- Pd5Ag3 [Cmmm], -0.8% uniaxial strain along [010]: EAM (force field) lowest zone-centre optic mode frequency (negative when imaginary) 78.57 cm^-1
- Mg1 N1 Zr3 [#47], uniaxial strain ∥ [100]: -3.6%: PET-OMAD-S (machine-learned potential) lowest zone-centre optic mode frequency (negative when imaginary) 133.4 cm^-1
- ordered BCl1.5I1.5 [#6], at a pressure of 3 GPa: r²SCANh calculated smallest direct gap 3.730 eV
- rock-salt ZrN, +2.4% strain along the [001] axis, no transverse cell relaxation: r2SCAN ρλ perpendicular to the c-axis 6.687 10⁻¹⁶ Ω m², ρλ along the c-axis 7.008 10⁻¹⁶ Ω m², strain energy per atom 10.80 meV/atom, tension-positive uniaxial stress 11.38 GPa
- C4 Hf1 Si3 [#115]: PBEsol volume 12 Å^3/atom
- As1 Ti1 Zr1 [#139], at a pressure of 15 GPa: HSE06 (remark: without LO-TO splitting) highest-frequency Γ mode without LO–TO splitting 412 cm^-1
- N5 Ta4 W1 [#187]: r²SCAN+SOC volume 11 Å^3/atom
- Al1 Cu1 Zr1 [#187]: SCAN formation enthalpy -0.5 eV atom⁻¹